DFT results

gaseous Zn2(S2CNEt2)2(Et)2 in the saturated vapor over solid Zn2(S2CNEt2)2(Et)2, molecular crystal, space group P21/c, Z = 2 in the primitive cell by rev-vdW-DF2 (remark: this method missed its lab check on differences between like compounds; melting and decomposition are ignored; this method overstates metal-organics' vapor pressures, on average over tenfold; this functional's sublimation energies depend on the pseudopotentials) -> mole fraction (at the temperature where the vapor pressure is 1 Torr) 2.3e-05
gaseous OsC4O4 in the saturated vapor over solid Os3(CO)12, molecular crystal, space group P21/c, Z = 4 in the primitive cell by r²SCAN+rVV10//rev-vdW-DF2 (remark: the same calculation in rev-vdW-DF2 missed its lab check on differences between like compounds; melting and decomposition are ignored) -> mole fraction (at the temperature where the vapor pressure is 1 Torr) 3e-11
gaseous MoCl4O in the saturated vapor over solid Mo2O2Cl8, molecular crystal, SG P-1, 1 f.u./primitive cell by PBE0-D4//rev-vdW-DF2 (remark: the same calculation in rev-vdW-DF2 missed its lab check on differences between like compounds; melting and decomposition are ignored) -> mole fraction (at the temperature where the vapor pressure is 1 Torr) 1
gaseous Ga2(NEt2)2(tBu)2Cl2 in the saturated vapor over solid Ga2(NEt2)2(tBu)2Cl2, molecular crystal, SG P-1, 1 f.u./primitive cell by PBE0-D4//rev-vdW-DF2 (remark: the same calculation in rev-vdW-DF2 missed its lab check on differences between like compounds; melting and decomposition are ignored; this method overstates metal-organics' vapor pressures, on average over tenfold; a very soft mode may overstate the entropy and pressure) -> mole fraction (at the temperature where the vapor pressure is 1 Torr) 1